Calculations on TlTaF6 in R-3m with DFT-LDA yield a lowest zone-center optical phonon frequency (negative if imaginary) of -54.41 cm-1.
With GGA-PBEsol, we obtain for Sr2Au2NiO2Se2 in I4/mmm a V/N of 17.2 Å^3/atom.
Calculations on Zr8FeNi3 in P422 with AM05 yield a DOS within ~0.4 eV of EF of 1.223 states/eV per atom.
With r²SCAN+rVV10, we obtain for CsLiGeF6 in P312 (-1.5% biaxial strain in the (0001) plane) a V/N of 15.9 Å^3/atom.
With DFT-LDA, we obtain for hexagonal VZn3 in P6_3/mmc a DOS within ~0.2 eV of EF of 0.681 states/eV per atom, a spin polarization P close to the Fermi level of 27.24 % and a largest local spin magnetic moment μ_spin of 0.598 μ_B.
With GGA-PBEsol, we obtain for tetragonal AgCuZn2 in I-4m2 a lowest zone-center optical phonon frequency (negative if imaginary) of 84.68 cm-1.
Calculations on monoclinic AgHgPSe4 in Pc with PBEsol+D3(BJ) (remark: doubtful: it includes the strain energy of another functional's geometry) yield a ΔEf of -0.05 eV/atom.
With HSE, we obtain for tetragonal Zr2Ir in I4/mcm (+4.5% shear strain between [100] and [001]) a DOS within ~0.2 eV of EF of 0.704 states/eV per atom, an E(ε) − E(0) of 6.269 meV atom⁻¹ and a shear stress of 2.205 GPa.
Calculations on tetragonal Ti4VC4 in I4/m with PET-OMat-S (machine-learned potential) yield a lowest zone-center optical phonon frequency (negative if imaginary) of 217.9 cm-1.
With HSE, we obtain for tetragonal Ra2SrHf2O7 in I4/mmm a ΔEf of -3.23 eV/atom.
Calculations on monoclinic Sn4PbGeS2Te4 in Cm with r²SCAN yield a V/N of 30.3 Å^3/atom.
With MS1, we obtain for monoclinic ordered CdBr1.25Cl0.75 in Pm (remark: doubtful: it includes the strain energy of another functional's geometry) a ΔE_mix vs. R-3m CdBr2 and R-3m CdCl2 of 2.028 meV atom⁻¹.
Calculations on trigonal SrMgCu2Si2 in P-3m1 (on the lattice of SrMgPt2Si2) with r²SCAN yield an out-of-plane (c-axis) ρλ product of 18.77 10⁻¹⁶ Ω m².
Calculations on tetragonal ordered Mg0.25Zn0.75Se in P-4m2 with QSGW yield a calculated Eg of 3.56 eV.
Calculations on In4As3Bi in Amm2 with PET-MAD-S 1.6 (machine-learned potential) yield a V/N of 30.7 Å^3/atom.
Calculations on orthorhombic Ba2PbV6O18 in C222 with MS2 (remark: doubtful: it includes the strain energy of another functional's geometry) yield a ΔE_mix vs. C222 BaV2O6 and C222 PbV2O6 of 4.336 meV atom⁻¹.